Calculated properties

## SiO2 on Si0.5Ge0.5(001) strained to Si, O atom (bonded to 2 Si at 1.60 to 1.64 Å with an angle of 145°; 3.2 Å from the defect's centre; 0.8 Å into the amorphous SiO2 from the interface) at a Si dangling bond (backed by two Si and one Ge, a model of the Pb1 centre) (charge -1; 0.7 Å into the Si0.5Ge0.5 from the interface) in a stack
HSE06 ΔSCF results
remark: atoms' shifts narrowly missed their lab check; one small model of the interface; the alloy is an ordered stand-in
defect-induced shift in the O 1s binding energy of the same atom: -0.72 eV

## unpassivated (0001) face of hexagonal La₂O₃, ordered monolayer of the phosphonic acid C12H27O3P (R-PO(OH)2 → RPO3H* + H*, R = dodecyl, H* on a surface anion)
rev-vdW-DF2 results
remark: not checked against measurements; a small difference, which magnifies errors; at one density or more, protons moved, so the layer isn't quite the equation's product; at one density or more, includes a rearrangement of the surface
differential reaction energy per molecule from 2.99 to 3.74 molecules/nm² (negative = favorable): -4.1 eV
differential reaction energy per molecule from 3.74 to 4.99 molecules/nm² (negative = favorable): 0.1 eV

## MgCl₂(10-14) surface, ligand transfer Cl* + Zn(C2H5)2 → C2H5* + ZnCl(C2H5), which hands C2H5 to a top Mg atom (originally bonded to 5 Cl), 1.56 nm² surface cell
rev-vdW-DF2//r2SCAN+rVV10 results
remark: r2SCAN+rVV10 missed its lab check on barriers; a lower path may exist; the product has a lower form; the saddle may be that of another motion
overall activation energy with desorption included, taken as the largest climb from any state to a later one: 1.91 eV

## carbon (C) (Fd-3m), Co on C's site at the 30° Shockley partial, Burgers vector 1/6⟨112⟩, line along ⟨110⟩, glide plane (111), core structure: glide set, with its core atoms paired along the line, one defect per 10.1 Å of line
r²SCAN results
shortest bond length of Co at the dislocation core in the -1 charge state: 1.74 angstrom
Löwdin charge on Co at the dislocation core in charge state -1: 0.81 e
distance of the lowest-energy site from the dislocation core centre, charge state -1: 1.6 angstrom
excess Voronoi volume of its most stable site in the clean dislocation core, for charge state -1: 7.0 %